Calculated properties

## HCO* on Rh(111) bearing 2.5 pre-adsorbed N,N′-dimethylacetamidinate (Me-amd) ligands per nm², 1.57 nm² cell, Me-amd: N,N'-dimethylacetamidinate
RPBE//rev-vdW-DF2 results
remark: the same calculation in rev-vdW-DF2 missed its lab check on clean surfaces
formation energy referenced to gas-phase CH<sub>4</sub>, H<sub>2</sub>O and H<sub>2</sub>: 1.95 eV

## gaseous Mg(EtCp)(OH), name: (ethylcyclopentadienyl)(hydroxo)magnesium
G0W0@ωB97X-D3(BJ)//ωB97X-D3(BJ) results
vertical ionization energy from occupied level 1 (counted from the HOMO, degenerate levels as one): 8.6 eV

## AlN(10-10) with each surface Al terminated by one F and each surface N by one H, etch step *Al + *NH2 + HBr(g) → *Al-Br + NH3(g) (HBr turning NH2 into NH3; once the site has reacted with 1 HBr), computational cell spanning 0.93 nm² in the surface plane
RPBE//r2SCAN+rVV10 results
remark: not checked against measurements; the reference surface relaxed to a lower form
energy change on adsorption of the intact reactant (negative if bound): 0.07 eV

## alpha-cristobalite SiO<sub>2</sub> (101) surface carrying 4.9 × 10¹⁴ single silanols/cm², band of the bend of OH bonded to Si (the lower in wavenumber of 2 such; one mode per cell) at the reacting site after the step O-Ru(C5H5)* + H2O + H2O → O-Ru(OH)* + CpH + H2O (earlier: RuCp2 binds at O-H and loses Cp as CpH), cell covering 1.6 square nanometres
r2SCAN+rVV10 results
remark: not checked against measurements; the product may have lower forms
integrated IR absorption intensity per cell, polarised along the surface normal: 11 km/mol

## SiHCl<sub>2</sub>CH<sub>3</sub> + HCl → SiHCl<sub>3</sub> + CH<sub>4</sub> protolysis transition state in the gas phase, on the singlet potential energy surface
ωB97X-D3(BJ) results
magnitude of ν<sub>imag</sub>: 585 cm^-1
length of the extra silicon-hydrogen bond connecting the two reaction partners: 1.79 angstrom
Mayer bond index of the additional Si–H bond joining the two reactants: 0.17
Hirshfeld fragment charge (first reactant): 0.19 e

## clean (110) surface of molybdenum, band of the symmetric Mo-C stretch of CH2 bonded to C and two Mo (mixed with the skeletal bend at CH2 bonded to C and three Mo; one mode per cell) at the reacting site after the step Et* → CH2=CH2* + H* (earlier: Et is adsorbed alone), cell covering 1.1 square nanometres
r2SCAN+rVV10 results
remark: such values missed their lab check in r2SCAN+rVV10; the product may have lower forms
vibrational frequency in the harmonic approximation: 488 cm^-1
harmonic vibrational frequency upon H-to-D isotopic substitution: 443 cm^-1

## Al<sub>7</sub>BN<sub>8</sub> (space group Cm, #8), scandium incorporated on the aluminum sublattice (Sc<sub>Al</sub>), ordered alloy, Wyckoff position 4b, coordinated by 4 N at an average distance of 1.90 Å
DD-RSH-CAM results
remark: less sure for a partly filled d or f shell; a charge may not be stable; the carriers may be the host's own
(-2/-4) charge transition level above the VBM: 5.79 eV
(-2/-4) charge transition level below the CBM: 0.11 eV

## TiAl3 (space group I4/mmm), P trapped at a vacancy of Al, the lowest of the inequivalent Al sites, P next to 4 Ti and 8 Al
r2SCAN results
Bader charge on P: -1.61 e
phosphorus atomic volume V from Bader partitioning: 21.0 Å3

## amorphous indium zinc oxide with an atomic In:Zn ratio of 1:3, Zn atom (neighbours O at 2.01, 2.06, 2.10 and 2.25 Å; H at 1.63 Å; nearest metal Zn at 3.14 Å; 1.63 Å from the defect) at an O vacancy with one H 2.1 Å away (charge -1; as H on metal; the missing O was bonded to 2 In and 2 Zn; the metals nearest to the vacant site are Zn at 1.7 Å, In at 2.0 Å, Zn at 2.3 Å, In at 2.6 Å and Zn at 2.6 Å)
LAK on r2SCAN geometries results
remark: such values missed their lab check; a learned potential made the glass; it may ionize in a larger cell; metals trap two of the electrons, and in HSE06 such forms are almost never as stable as charge +1
electric quadrupole interaction constant C_Q(⁶⁷Zn): -25.1 MHz
electric field gradient asymmetry parameter: 0.46

## aqueous cleavage of the Ge-H bond of GeH2(GeH3)-H (a cluster model of germanium) by HF with H3O⁺, microsolvated by 3 additional H2O, c(preassociated etchant) = 1 mol/L, direct path without an adduct
ωB97M-V/SMD//B3LYP-D4 results
remark: this method missed its lab check
complexation free energy at 25 °C (reactant complex minus separated reactants): 30.1 kJ mol⁻¹
Gibbs free energy of activation for Ge–F bond formation, Ge–H bond cleavage and 3 H transfers at 25 °C relative to the separated reactants: 134.5 kJ mol⁻¹
Gibbs free energy change from the separated reactants to the product complex at 25 °C: 6.5 kJ mol⁻¹

## A-La<sub>2</sub>O<sub>3</sub>, fluorine-vacancy pair (F<sub>O</sub>–V<sub>La</sub>), charge -3, spin 1/2, on the O site with 4 La at a mean 2.39 Å, about Cs symmetry, nucleus: La with 7 O at 2.32 to 2.72 Å, 6.75 Å from the atom with the most spin
PBEsol on HSE06 geometries results
net spin within the atom's Voronoi cell: 0.008 electrons

## Zr(N(CH3)2)3Cp adsorbed on Si-terminated ZrSi2(021) (axes c < a < b)
optB88-vdW//rev-vdW-DF2 results
remark: the same calculation in rev-vdW-DF2 missed its lab check on binding energies
G<sub>ads</sub> (harmonic), 10 Pa, 200 °C: 0.19 eV
G<sub>ads</sub> (harmonic), 10 Pa, 300 °C: 0.53 eV
G<sub>ads</sub> (harmonic), 10 Pa, 400 °C: 0.86 eV

## dissociation of adsorbed CH<sub>3</sub>OH into CH<sub>2</sub>OH* and H* on Ru(0001) bearing 1.3 2,4-dimethylpentadienyl per nm², 1.59 nm² cell, dmpd: 2,4-dimethylpentadienyl
rev-vdW-DF2 results
remark: not checked against measurements
energy of reaction with all species adsorbed separately: -0.21 eV

## SiH<sub>4</sub>* → SiH<sub>3</sub>* + H* on Si-terminated tetragonal WSi<sub>2</sub>(112) with 7.2 preadsorbed Si atoms/nm², 1.24 nm² of surface per periodic cell
harmonic transition-state theory on r2SCAN+rVV10//rev-vdW-DF2 results
remark: the same calculation in rev-vdW-DF2 missed its lab check on clean surfaces' barriers; the surface itself rearranges; an adsorbed state may be short-lived
log10(k<sub>rev</sub>/s⁻¹) at 300 °C, per site at unit coverages: -3.2

## 4H-SiC (space group P63mc), S on C's site next to Ti on Si's site, 4H polytype, charge 0, spin 1, on the quasi-cubic site of C and the quasi-cubic site of Si, about C3v symmetry, nucleus: C with 4 Si at 1.87 to 1.89 Å, 4.06 Å from the atom with the most spin, mean of 6 alike
HSE06 results
¹³C hyperfine A-tensor eigenvalue closest to zero: 5.50 MHz
¹³C hyperfine tensor eigenvalue with the second-largest absolute value: 5.72 MHz
principal ¹³C hyperfine coupling constant of largest magnitude: 6.97 MHz
core-polarization contribution to the ¹³C isotropic hyperfine coupling constant: -0.21 MHz

## cubic diamond (C), nitrogen–vacancy centre (N<sub>C</sub>–V<sub>C</sub>), charge state 0, total spin 1/2, point group approx. Cs
r2SCAN on HSE06 geometries results
remark: may be spin-contaminated
combined contribution of all carbon atoms to the net spin magnetisation: 0.97 electrons
combined contribution of all nitrogen atoms to the net spin magnetisation: 0.03 electrons

## hydroxylated monoclinic HfO<sub>2</sub>(-111) surface (2.3 terminal OH/nm², 2.3 bridging OH/nm²), surface Hf atom (bonded to 6 O, and to Cl of the adsorbate; 1.5 Å below the adsorbate-free surface's top heavy atom; one of 2 alike) beside reacted SiMeCl3 (split into CH3Cl2Si (on Hf and O) and Cl (on Hf)), surface coverage 0.76 nm⁻²
HSE06 ΔSCF on r2SCAN+rVV10 geometries results
remark: its lab check passed, but had no case like this; its calibration, in a metal, may not carry over; other products may be lower; less sure for a transition metal in a compound
binding energy E<sub>b</sub> of the hafnium 4f7/2 level with respect to the vacuum level of the surface without adsorbates (calibrated to one measured line): 21.40 eV

## reaction Al(CH3CH(CH2)CH3)3* → Al(CH3CH(CH2)CH3)2* + CH3CH(CH2)CH3* on Al/Sc-terminated Al3Sc(111) precovered with 2.0 acac per nm², 2.03 nm² cell, acac: acetylacetonate
r2SCAN+rVV10//rev-vdW-DF2 results
remark: the same calculation in rev-vdW-DF2 missed its lab check on clean surfaces' barriers; the layer rearranges into a higher form than its reference, and a lower one may exist
forward barrier E<sub>a</sub>,fwd, referenced to the adsorbed reactant: 0.42 eV
TS energy vs. gas-phase reactant: -0.51 eV

## oxygen interstitial (O_i) in a-In-Ga-Zn-O with In:Ga:Zn = 2:1:1, at a site where it rests at charge 0 as a peroxide ion, with O bonded to In at 2.18 Å, Ga at 2.19 Å, In at 2.24 Å, and O bonded to In at 2.11 Å, Fermi level at the conduction band minimum, against ½O2
HSE06 results
remark: a learned potential made the glass; not checked against measurements, and a related check on crystals missed; a single hole may be bound too weakly; one site in one model; a lower form of another sort isn't counted
defect formation energy, q = -1: 0.78 eV

## monoclinic ZrO2 (space group P21/c), C on O's site next to Ta on Zr's site, charge 0, spin 1/2, on the O site with 4 Zr at a mean 2.21 Å, about C1 symmetry, nucleus: Ta with 6 O at 1.95 to 2.28 Å and 1 C at 2.04 Å, part of the defect, 2.04 Å from the atom with the most spin
PBEsol on HSE06 geometries results
remark: transition-metal guests' couplings missed their lab check; this charge is never the stable one; the isotropic part lacks core polarization
axial component b of the ¹⁸¹Ta hyperfine tensor (A∥ = A<sub>iso</sub> + 2b): 3.36 MHz

## gaseous P(NEtMe)2(OH)⁺, doublet, cation of: bis(ethylmethylamino)(hydroxy)phosphine
ωB97X-D3(BJ) results
Hirshfeld charge on P: 0.46 e
least positive Hirshfeld charge on one ethylmethylamido ligand: 0.20 e
most positive Hirshfeld charge on one ethylmethylamido ligand: 0.31 e
Hirshfeld charge on the OH ligand: 0.03 e
unpaired spin population on phosphorus from Hirshfeld analysis: 0.47
lowest Hirshfeld spin population on one ethylmethylamido ligand: 0.10

## amorphous In-Ga-Zn-O (In:Ga:Zn = 2:3:1), O atom (of a hydroxyl; neighbours Ga at 1.88 Å (which has 4 O), Ga at 1.95 Å (5 O); H at 1.011 Å; 1.01 Å from the defect) at interstitial H (charge +1; as a hydroxyl; nearest metals Ga at 2.3 Å, Ga at 2.5 Å, Ga at 2.5 Å, Ga at 2.9 Å and Zn at 3.0 Å), broadening = 1 eV, energy calibrated to expt. ZnO peak
r2SCAN with a full core hole results
remark: not checked against measurements; a learned potential made the glass; includes a lasting rearrangement of the glass
O K-edge absorption cross section at the 1st of 4 peaks: 0.64 Mb
O K-edge XAS peak cross-section (peak 2 of 4): 1.33 Mb
peak absorption cross section σ<sub>peak</sub> at the oxygen K edge (3rd peak out of 4): 1.30 Mb
O K-edge XAS peak cross-section (peak 4 of 4): 0.39 Mb

## amorphous Ti<sub>47</sub>N<sub>33</sub>O<sub>20</sub> with one Ti atom replaced by Sb, sample mean, one value per site
r2SCAN results
remark: not checked against measurements; a learned potential made the glass
substitution energy relative to bulk Sb and bulk Ti: 5.98 eV

## gas-phase dissociative electron attachment e⁻ + CoF(iPr-amd) → Co(iPr-amd)⁻ + F, iPr-amd: N,N'-diisopropylacetamidinato
B2GP-PLYP-D3(BJ)//ωB97X-D3(BJ) results
remark: not checked against measurements; a ground state's spin is unsure
thermochemical threshold E<sub>th</sub>(0 K): 5.38 eV

## the reaction Ir(cod)(Cp)* → Ir(cyclo[CCH2CH2CHCHCH2CH2CH])(Cp)* + H* on Ir(211), cod: 1,5-cyclooctadiene
harmonic transition-state theory on optB88-vdW//rev-vdW-DF2 results
remark: the same calculation in rev-vdW-DF2 missed its lab check on barriers; the barrier may be far too high, as the path may not begin at the reactant's lowest pose
log10(k<sub>rev</sub>/s⁻¹) at 300 °C, per site at unit coverages: -7.7

## amorphous indium gallium oxide with an atomic In:Ga ratio of 1:2, Ga atom (bonded to 4 O; 3.84 Å from the defect) at an O vacancy with one H 3.4 Å away (charge +1; as H on metal; the missing O was bonded to 1 In and 3 Ga; the metals nearest to the vacant site are Ga at 1.8 Å, Ga at 2.0 Å, Ga at 2.2 Å, In at 2.7 Å and Ga at 3.3 Å)
LAK on r2SCAN geometries results
remark: such values missed their lab check; a learned potential made the glass
⁷¹Ga quadrupolar coupling constant C_Q: 20.2 MHz

## gas-phase dissociation InMe2(iPr-amd)⁺ → InMe2⁺ + iPr-amd, iPr-amd: N,N'-diisopropylacetamidinato
ωB97M-V//ωB97X-D3(BJ) results
remark: not checked against measurements
dissociation energy D_0: 2.55 eV

## reaction Al(dmap)(CH3)2* → Al(CH3)2* + dmap* on Ni(111), dmap: 1-dimethylamino-2-propoxide
rev-vdW-DF2 results
remark: this method missed its lab check; a pose with a barely broken bond is lower; only an estimate, as no saddle converged; further bonds break past the saddle
forward barrier E<sub>a</sub>,fwd, referenced to the adsorbed reactant: 1.09 eV

## reaction NiCl<sub>2</sub>* + H* → NiCl* + HCl* on Al/Ni-terminated NiAl(110) precovered with 12.8 H per nm², 0.94 nm² of surface per periodic cell
r2SCAN+rVV10//rev-vdW-DF2 results
remark: this method puts whole depositions too far uphill; the layer rearranges into a higher form than its reference, and a lower one may exist
energy of reaction with all species adsorbed separately: 0.81 eV

## the gas-phase ligand exchange NbBr5 + SiCl4 → NbBr4Cl + SiBrCl3
ωB97M-V//ωB97X-D3(BJ) results
remark: not checked against measurements
enthalpy of the singlet transition state relative to the separated reactants at 298 K: 94.2 kJ mol⁻¹

## ZnEt2 adsorbed on GaN(10-10), with one NH2 on each top Ga and one H on each top N, coverage 1.01 per nm², intact
rev-vdW-DF2//r2SCAN+rVV10 results
remark: not checked against measurements
adsorption energy (negative if bound): -0.50 eV

## F⁻-induced Ti–O bond scission in the TiO<sub>2</sub> model cluster TiF<sub>3</sub>-OTi(OH)<sub>3</sub> in water, pathway with the entering group first bound to the metal, at 1 M etchant with 3 more explicit waters
ωB97M-V/SMD//B3LYP-D4 results
remark: this method missed its lab check; the metal has fewer neighbors than in many solids, so may react far more easily than its film; the metal may hold too few waters; ωB97M-V's barriers on metals are below measured ones; forms with a further bridge, which can be much lower, were left out
gas-phase electronic component of the free-energy barrier at 25 °C: 74.5 kJ mol⁻¹
implicit solvation term in ΔG‡ (25 °C): -12.4 kJ mol⁻¹
zero-point vibrational energy (ZPVE) contribution to the Gibbs energy of activation at 25 °C: -5.6 kJ mol⁻¹
thermal enthalpy contribution to ΔG‡ at 25 °C: -6.6 kJ mol⁻¹
entropy term (-TΔS) of the free energy barrier at 25 °C: 10.6 kJ mol⁻¹